Simulation summary

Task: estimate the MN12-SX result for MgMoSe4 (space group P2/c).
Answer: calculated band gap 0.00 eV